triclinic PN2Cl5 (#1) by PET-MAD-S 1.6+D3(BJ) (machine-learned potential) → B_0 6 GPa
NbCuZn (P-6m2) by GGA-PBEsol → B_0 162 GPa
monoclinic MgGeP2O8 (#12) by GGA-PBEsol → B_0 94 GPa
orthorhombic Ge3SeTe2 (#71) by GGA-PBEsol → B_0 59 GPa
orthorhombic HfSr2Se4 (#55) by PET-OMat-S (machine-learned potential) → B_0 43 GPa
cubic GaAuYHg (#216) by PET-OMat-S (machine-learned potential) → B_0 68 GPa
tetragonal yttrium oxytelluride (Y2O2Te) (#139) by PET-OMAD-S (machine-learned potential) → B_0 81 GPa
tetragonal TiNbGe (#139) by GGA-PBEsol → B_0 169 GPa
tetragonal Ba2SeF2 (#139) by GGA-PBEsol → B_0 47 GPa
LaPdAuZn (R3m) by HSE → B_0 82 GPa
ScGa4N5 (I-4m2) by MACE-MPA-0 (machine-learned potential) → B_0 148 GPa
rhombohedral YLiSSe (#160) by GGA-PBEsol → B_0 49 GPa
orthorhombic NbB4 (#71) by PET-OMat-S (machine-learned potential) → B_0 229 GPa
CdZn5S4Se2 (P3m1) by MACE-MPA-0+D3(BJ) (machine-learned potential) → B_0 68 GPa
rhombohedral Al5Ga2As5P2 (#160) by PET-OMat-S (machine-learned potential) → B_0 69 GPa
rhombohedral InScS2 (#166) by GGA-PBEsol → B_0 54 GPa